Calculated properties

α-cristobalite SiO₂(101) surface with 4.9 single silanol groups per nm², adsorbed product of the step O-SiHCl2* + NH3 → O-SiHCl(NH2)* + HCl (earlier: SiHCl3 binds at O-H and loses Cl as HCl), 0.61 nm⁻² coverage by r2SCAN on r2SCAN+rVV10 geometries (remark: the product may have lower forms) => change in vacuum level on adsorption (after minus before) -0.32 eV
hydroxylated (001) surface of monoclinic ZrO₂ with 7.5 bridging OH groups per nm², adsorbed product of the step O-H* + Ta(NMe2)5 → O-Ta(NMe2)4* + HNMe2, 0.93 nm⁻² coverage by r2SCAN on r2SCAN+rVV10 geometries (remark: the product may have lower forms) => change in vacuum level on adsorption (after minus before) -0.71 eV
F/a-HfO₂ at 6.7 F atoms nm⁻², intact adsorbed acetylacetone (enol), 0.84 nm⁻² coverage by r2SCAN on r2SCAN+rVV10 geometries (remark: one small patch, and a learned potential made the glass; the surface is metastable, as it has a lower form) => change in vacuum level on adsorption (after minus before) -1.20 eV
fluorinated wurtzite ZnO(10-10), with 11.9 F per nm², intact adsorbed iPrOH, coverage 0.75 per nm² by r2SCAN on r2SCAN+rVV10 geometries (remark: the surface is metastable, as it has a lower form; a bond of the surface opens) => change in vacuum level on adsorption (after minus before) -1.15 eV
AlN (0001) face with adsorbed fluorine (F/top-layer Al atomic ratio = 0.75), intact adsorbed EtOH, 1.00 nm⁻² coverage by r2SCAN on r2SCAN+rVV10 geometries (remark: the slab has an unscreened polarization field; a bond of the surface opens) => change in vacuum level on adsorption (after minus before) -0.33 eV
dimerized Ge(100) (2×1) with a monolayer of H, one on each dimer atom, adsorbed product of the step Ge-H* + Sn(NMe2)4 → Ge-Sn(NMe2)3* + HNMe2, 0.78 nm⁻² coverage by r2SCAN on r2SCAN+rVV10 geometries (remark: the product may have lower forms) => change in vacuum level on adsorption (after minus before) -0.08 eV
hydroxylated α-Al2O3(0001), with 5.1 terminal OH and 5.1 bridging OH per nm², intact adsorbed MeOH, coverage 0.73 per nm² by r2SCAN on r2SCAN+rVV10 geometries (remark: a bond of the surface opens) => change in vacuum level on adsorption (after minus before) -0.87 eV
clean GaN(101̄0) slab, intact adsorbed Mo(CO)6, 1.01 nm⁻² coverage by r2SCAN on r2SCAN+rVV10 geometries => change in vacuum level on adsorption (after minus before) -0.29 eV
bare β-Si3N4(0001), intact adsorbed SiH3(NiPr2), coverage 0.67 per nm² by r2SCAN on r2SCAN+rVV10 geometries (remark: the surface is metastable, as it has a lower form; at best metastable, as a reacted form is lower) => change in vacuum level on adsorption (after minus before) -1.47 eV
OH/H-terminated Si(100)-(2×1) (one of each per dimer, all OH on the same side of the dimer row), reacted HI (split into I (on Si) and H (on Si)), 0.85 nm⁻² coverage by r2SCAN on r2SCAN+rVV10 geometries (remark: the surface is metastable, as it has a lower form; other products may be lower) => change in vacuum level on adsorption (after minus before) 0.35 eV
hydroxylated (111) surface of bixbyite-type In₂O₃ with a bridging OH coverage of 3.4 nm⁻², adsorbed product of the step O-H* + ZrCp(NMe2)3 → O-Zr(C5H5)(NMe2)2* + HNMe2, 0.56 nm⁻² coverage by r2SCAN on r2SCAN+rVV10 geometries (remark: the product may have lower forms) => change in vacuum level on adsorption (after minus before) -0.24 eV
Cl/Si₀.₅Ge₀.₅(100)-(2×1) with two Cl per dimer, one on each atom, reacted RuO4 (split into O2Ru (on Ge and Si), O (on Ge and Si) and O (on Si)), 0.82 nm⁻² coverage by r2SCAN on r2SCAN+rVV10 geometries (remark: one random arrangement of the alloy; other products may be lower) => change in vacuum level on adsorption (after minus before) 0.11 eV
clean Cu₂O(111) slab, reacted ZnEt2 (split into C2H5Zn (on Cu and O) and C2H5O (with O from the slab, with no bond to the surface)), 0.81 nm⁻² coverage by r2SCAN on r2SCAN+rVV10 geometries (remark: another termination may be more stable; the surface is metastable, as it has a lower form; includes a rearrangement of the slab; other products may be lower) => change in vacuum level on adsorption (after minus before) -0.89 eV
amorphous InGaZnO₄ with 6.9 OH groups/nm², intact adsorbed HF, 0.86 nm⁻² coverage by r2SCAN on r2SCAN+rVV10 geometries (remark: one small patch, and a learned potential made the glass; the surface is metastable, as it has a lower form; at best metastable, as a reacted form is lower; a bond of the surface opens) => change in vacuum level on adsorption (after minus before) 0.62 eV
TiO₂(110) (rutile, clean surface), adsorbed product of the step Si2Cl6 → SiCl3* + SiCl3* (SiCl3 = trichlorosilyl), 0.87 nm⁻² coverage by r2SCAN on r2SCAN+rVV10 geometries (remark: the product may have lower forms) => change in vacuum level on adsorption (after minus before) 0.21 eV